Formula & Space group & System & Functional & Electron effective mass m* [m0] \\
\hline
Bi2Si3O9 & P63/m & at 8 GPa & TPSS & 1.07 \\